Pt1 Se1 Y2 (R-3m)
functional: optB86b-vdW
crystallographic density Dx: 7.77 g/cc
signed distance to the hull of all other phases (positive above): 55 meV/atom
N(EF): 0.71 per eV per atom

Ba4SiAs4 (P-43n)
functional: r²SCAN+rVV10
bulk modulus B: 42 GPa

Cd1 Cu2 Se3 Sn1 Te1 (Cm), elements: metals
functional: DFT-r2SCAN
formation energy of the most stable exchange antisite pair: 0.17 eV

Pb5Bi3 (I4/mcm), (310) surface
functional: r²SCAN+rVV10
surface energy γ: 0.44 J m⁻²

calcite-type InBO3 (R-3c)
functional: G₀W₀@r²SCAN
calculated difference between the direct and fundamental G0W0 band gaps without excitonic effects: 0.48 eV

K2 Te3 Zr1 (P21/m)
functional: DFT-HSE06
calculated smallest valence-to-conduction band separation at the same k-point: 1.26 eV
calculated band gap including spin-orbit coupling: 1.07 eV

B2 W3 (P4/mbm)
functional: DFT (LDA)
V/N: 11.2 A^3/atom

Bi3 O12 Sb1 W2 (P1), (110) slab
functional: r²SCAN+rVV10
remark: a learned potential puts a cut that couldn't be used 0.09 J/m² lower
CBM depth below vacuum (semi-local functional): 4.24 eV
ionization potential (semilocal DFT): 6.17 eV

NaTlBi4 (Cmcm)
functional: r²SCAN+rVV10
crystallographic density Dx: 9.49 g/cc
signed distance to the hull of all other phases (positive above): 49 meV/atom
cohesive energy: 2.37 eV/atom
N(EF): 0.47 per eV per atom

O8 Sn1 Ti3 (P2/m), (10-2) slab
functional: DFT-r2SCAN
E_vac − E_VBM: 7.94 eV

I16 O80 Pr15 Tm1 (C2)
functional: DFT-HSE06
remark: 4f levels left out
calculated band gap including spin-orbit coupling: 3.16 eV

As2 Hg1 (I4122)
functional: r²SCAN+D4
V/N: 25.5 A^3/atom

C2 Ti1 V2 (Immm), (001) slab
functional: DFT-r2SCAN
surface energy γ: 3.04 J m⁻²

Cu1 In3 Mg4 (P4/mmm)
functional: DFT-r2SCAN
net magnetization: 0.00 μB per atom

RaTi2O5 (Pnma)
functional: HSE06 with spin-orbit coupling where it matters, at 300 K
n-type DOS effective mass md* at the HSE06 level: 2.92 m₀

cristobalite-like GeSe2 (I-42d), (110) slab
functional: r²SCAN+rVV10
CBM depth below vacuum (semi-local functional): 4.30 eV
ionization potential (semilocal DFT): 6.10 eV

Pd15 Th4 Zn1 (P4/mmm)
functional: DFT-r2SCAN
calculated band-gap energy: 0.00 eV

ordered CsSnI0.5Cl2.5 (Amm2), substitutional S on the Cl site
functional: a hydrogen-like model (on r²SCAN+rVV10's band mass)
remark: a hydrogen-like estimate
deepest defect level measured from the nearest band edge: 0.00 eV
EA − EV of the dopant: 0.00 eV

In4 Ir1 La1 (Cmcm), (010) slab
functional: DFT-r2SCAN
molecular N2 adsorption energy (DFT, r2SCAN): -0.33 eV

Zn5Al2S8 (I-4m2)
functional: DFT-r2SCAN
ΔHf: -1.06 eV/atom

Ga1 Ir1 O6 Sr1 (P312)
functional: DFT-r2SCAN
V/N: 13.7 A^3/atom

Na2 O7 Se2 (P-1)
functional: DFT-r2SCAN
crystallographic density Dx: 3.41 g/cc
signed distance to the hull of all other phases (positive above): -9 meV/atom
cohesive energy: 3.60 eV/atom

Ag8PtIn7Te8Se8 (P1)
functional: r²SCAN+rVV10
V/N: 29.6 A^3/atom

Al1 Si2 Zr2 (P4/mbm), (210) slab
functional: DFT-r2SCAN
surface energy γ: 1.41 J m⁻²

La2 Mg1 O6 Sn1 (P21/c)
functional: DD-r²SCANH with spin-orbit coupling
lowest direct band-to-band transition energy minus band gap in DD-r2SCANH: 0.23 eV

chalcopyrite CdSnSb2
functional: HSE06+D3
calculated band-gap energy: 0.41 eV

Ni2MnAl (Fm-3m)
functional: r²SCAN+rVV10
calculated band-gap energy: 0.00 eV

Ca2Ge3O8 (C2/m)
functional: DFT-r2SCAN
crystallographic density Dx: 4.66 g/cc
signed distance to the hull of all other phases (positive above): 15 meV/atom
cohesive energy: 5.30 eV/atom

Al2 C2 V3 W1 (P3m1)
functional: DFT-r2SCAN
ΔHf: -0.46 eV/atom

Ge1 N16 Os1 Ti6 Zn8 (P1), ISPIN = 1
functional: r²SCANh
ΔHf: -0.78 eV/atom

SrRu2As2 (I4/mmm)
functional: DFT-PBEsol
crystallographic density Dx: 7.67 g/cc
signed distance to the hull of all other phases (positive above): -107 meV/atom
N(EF): 0.33 per eV per atom

Gd1 Mo16 O44 (R-3)
functional: DFT-r2SCAN
crystallographic density Dx: 4.26 g/cc
signed distance to the hull of all other phases (positive above): -5 meV/atom
cohesive energy: 5.79 eV/atom
N(EF): 0.16 per eV per atom